Calculated properties

Calculations on a C vacancy near the interface of SiO2 on 4H-SiC(1-100) (5.6 Å into the 4H-SiC from interface 2, at a site bonded to 4 Si) with HSE06 hybrid DFT (remark: one site in one model; this method missed its lab check) yield a vertical level above valence band of 4H-SiC (charge +2 to +1) of 1.97 eV, a relaxation energy after the vertical transition (charge +2 to +1) of 0.42 eV, a vertical level above valence band of 4H-SiC (charge +1 to +2) of 0.95 eV, a relaxation energy after the vertical transition (charge +1 to +2) of 0.59 eV and a mass-weighted displacement ΔQ between the charge states (+2/+1) of 1.9 amu^½ Å.